crystal  method  shortest interfacial C–Cu bond, adsorbate C to surface Cu [Å]  O-H bond length of the adsorbed species [Å]  O-C bond length of the adsorbed species [Å]  carbon–carbon bond length in the adsorbate [Å]  C-F bond length of the adsorbed species [Å]
CFCOH(ads) on Cu(111)  rev-vdW-DF2  2.02  0.98  1.36  1.40  1.40